| Crystal | Symmetry | System | Method | Remark | Energy of formation [eV] |
|---|---|---|---|---|---|
| TiWMoAl | F-43m | neutral Al vacancy, 32-atom cell, from the pure elements | r²SCAN | - | 2.05 |
| triclinic Ga6PAs2Sb3 | P1 | neutral vacancy on the Ga sublattice (site 2 of 6), 24-atom host supercell, chemical potentials taken from the elemental phases | r²SCAN | doubtful | 2.18 |
| monoclinic In2Sn3S7 | P21/m | neutral vacancy on the Sn sublattice (site 2 of 3), 48-atom host supercell, chemical potentials taken from the elemental phases | LDA | doubtful: it includes the strain energy of another functional's geometry | 1.70 |
| trigonal InAlPSb | P3m1 | neutral P on the Sb site, 36-atom host supercell, chemical potentials taken from the elemental phases | PBEsol | - | -0.79 |
| Heusler LiRhGa2 | - | neutral Li on the Rh site, 64-atom host supercell, chemical potentials taken from the elemental phases | PBEsol | doubtful | 1.33 |
| Sr6IrPt | P-31c | neutral Pt-on-Ir antisite, 32-atom cell, from the pure elements | SCAN+rVV10 | doubtful: it includes the strain energy of another functional's geometry | -1.80 |
| trigonal Hf3Rh2PdAl3 | P31m | neutral Hf on the Al site, 27-atom host supercell, chemical potentials taken from the elemental phases | HSE06 | doubtful: it includes the strain energy of another functional's geometry | 1.59 |
| tetragonal YSc4 | I4/mmm | neutral vacancy on the Sc sublattice (next to 12 Sc), 25-site supercell, μ_Y at the Y-rich limit | HSE06 | doubtful: it includes the strain energy of another functional's geometry | 1.80 |
| hexagonal ScPdSn | P-62c | neutral vacancy on the Sn sublattice, 36-atom host supercell, chemical potentials taken from the elemental phases | rMS-RPBEl | doubtful: it includes the strain energy of another functional's geometry | 2.63 |
| hexagonal InGaSTe | P-6m2 | neutral O in an interstitial position, 32-atom host supercell, chemical potentials taken from the elemental phases | PBEsol | doubtful: it includes the strain energy of another functional's geometry | -0.92 |
| triclinic La6Sb2AsTe3 | P-1 | neutral vacancy on the Te sublattice (site 2 of 2), 36-atom host supercell, chemical potentials taken from the elemental phases | PBEsol | - | 4.09 |
| Pt3Cu4 | R3 | neutral B interstitial, 28-atom cell, Pt-rich | PBEsol | - | 0.34 |
| cubic CaAuCu4 | F-43m | neutral vacancy on the Au sublattice, 24-atom host supercell, chemical potentials taken from the elemental phases | PBEsol | - | 1.77 |
| monoclinic MgAg3ZnGa | P21/m | neutral Zn on the Ga site, 36-atom host supercell, chemical potentials taken from the elemental phases | r²SCAN | - | 0.00 |
| monoclinic InGa3Al2As6 | Pm | neutral vacancy on the As sublattice (site 2 of 6), 48-atom host supercell, chemical potentials taken from the elemental phases | r²SCAN | doubtful | 4.38 |
| monoclinic Pd2Au3Cu | C2/m | neutral Au on the Pd site (site 3 of 3), 36-atom host supercell, chemical potentials taken from the elemental phases | SevenNet-0 (machine-learned potential) | - | 0.14 |
| rhombohedral In8P3Sb5 | R3m | neutral vacancy on the P sublattice (site 2 of 3), 48-atom host supercell, chemical potentials taken from the elemental phases | PET-OMAD-S (machine-learned potential) | - | 1.81 |
| trigonal GaAlAsSb | P3m1 | neutral Al on the As site, 36-atom host supercell, chemical potentials taken from the elemental phases | PET-OMat-S (machine-learned potential) | - | 2.02 |
| Bi4As2S3 | P-3m1 | neutral S vacancy (3-fold site), 36-atom cell, from the pure elements | r2SCAN+D4 | - | 1.76 |
| rhombohedral Y2CS | R-3m | neutral Cu in an interstitial position, 28-atom host supercell, chemical potentials taken from the elemental phases | r²SCAN | - | 2.31 |
| tetragonal Ti2Ir2In | P4/mbm | neutral vacancy on the Ir sublattice, 40-atom host supercell, chemical potentials taken from the elemental phases | r²SCAN | - | 2.40 |
| rhombohedral Cd4Zn3SeTe6 | R3m | neutral vacancy on the Te sublattice (site 4 of 6), 42-atom host supercell, chemical potentials taken from the elemental phases | r²SCAN | - | 2.65 |
| trigonal BaOsTeO6 | P312 | neutral vacancy on the O sublattice, 27-atom host supercell, chemical potentials taken from the elemental phases | HSE06 | doubtful: it includes the strain energy of another functional's geometry | 3.70 |
| WMoGe2Si2 | Amm2 | neutral Ge-on-Si antisite (next to 3 Ge, 3 Mo, 2 Si and 2 W), 36-atom cell, from the pure elements | MACE-MPA-0 (machine-learned potential) | - | 0.55 |